Computed values

Calculations on TiO$_{2}$ (titanium(IV) oxide) (space group P3$_{2}$21) (uniaxial [1$\bar{1}$00] strain of +0.8%) with r2SCAN meta-GGA yield a CBM effective mass of 1.21 mₑ. As measured, unstrained TiO2 (anatase, I41/amd) has an electron mass of 1 m_e (approximate). Calculations on HfPbSi$_{2}$O$_{8}$ (space group Imm2) with r2SCAN meta-GGA yield a CBM effective mass of 0.31 mₑ. With DFT-LDA, we obtain for Ga2AlN3 (space group Cmc21) a CBM effective mass of 0.23 mₑ. With DFT (PBEsol), we obtain for InAl3N4 (space group Pm) a CBM effective mass of 0.24 mₑ.